fluorite-type BaF2, -0.8% equibiaxial strain in (110) by DFT (r2SCAN) => strain energy per atom 1.115 meV per atom, average in-plane stress (tensile positive) -0.818 GPa
BaLaCu2Ge2 (#99) by DFT (LDA) => electronic DOS in a window of about ±0.2 eV centered on the Fermi energy 0.490 states/eV per atom
CdZnS2 (#115), +0.8% uniaxial deformation along [001] by DFT (r2SCAN) => strain energy per atom 0.173 meV per atom, uniaxial stress (tension positive) 0.354 GPa
InSbV2O8 (P2) by DFT (LDA) => electron band mass 1.30 m0
Hf2Sn (#65) by HSEsol => electronic DOS in a window of about ±0.2 eV centered on the Fermi energy 0.464 states/eV per atom, isotropic shear modulus μ (Hill approximation) 59.32 GPa, VRH-averaged elastic modulus E 153.2 GPa, Hill-averaged Poisson ratio 0.291, longitudinal acoustic velocity (polycrystalline average) 4.013 km s⁻¹, polycrystalline transverse sound velocity 2.177 km s⁻¹
VH (#66), in the TaH lattice by DFT (r2SCAN) => electronic DOS in a window of about ±0.2 eV centered on the Fermi energy 0.415 states/eV per atom, avg. Fermi velocity vF 3.461 10⁵ m/s, Drude plasma energy ħω_p averaged over directions 3.896 eV, bulk resistivity × MFP, directional mean 13.45 10⁻¹⁶ Ω m²
TaPt (#51), -1% uniaxial deformation along [001] by EAM (force field) (remark: doubtful: it relaxed to a cell whose proportions differ from the given one's by over 8%; without LO-TO splitting) => ω_max(Γ) 159 cm⁻¹
ZrNbCN (#123) by DFT (LDA) => electronic DOS in a window of about ±0.2 eV centered on the Fermi energy 0.352 states/eV per atom, avg. Fermi velocity vF 7.956 10⁵ m/s
VTe2 (#160) by r2SCAN+D3(BJ) => lowest zone-center optical phonon frequency (negative if imaginary) 93.66 cm⁻¹
Mo2GaC (R3m) by SevenNet-0 (machine-learned potential) => formation energy from the elements -0.21 eV/atom
wolframite InNbO4, strained +4.5% in shear between [100] and [010] by CAM-B3LYP => calculated lowest direct band-gap energy E_dir 8.248 eV, strain energy per atom 4.534 meV per atom, τ 2.707 GPa
MgZn7S6O2 (#156) by DFT-PBEsol => polycrystalline transverse sound velocity 2.783 km s⁻¹, Debye temperature from elastic constants 359.1 K